{"formula": "D03 YMg3", "sg": "Fm-3m", "xc": "DFT (PBEsol)", "density [g/cm^3]": 2.81, "total DOS at the Fermi energy [per eV per atom]": 0.50}